{"compound": "monoclinic ZrO2", "space_group": "P21/c", "system": "Cl on O's site next to interstitial F, charge 0, on the O site with 3 Zr at 2.05 to 2.16 Å, atom: Cl with 4 Zr at 2.48 to 2.90 Å, 1 F at 2.54 Å and 9 O at 2.55 to 3.02 Å, part of the defect", "method": "r2SCAN ΔSCF", "remark": "such values missed their lab check, which had only other elements", "ΔEB(Cl 2p) relative to Cl_O (q = +1) [eV]": -0.51, "initial-state Cl 2p binding-energy shift with respect to the Cl_O defect with charge +1 [eV]": -0.45, "final-state relaxation contribution to the Cl 2p BE shift (reference: Cl on the O sublattice at charge +1) [eV]": -0.06}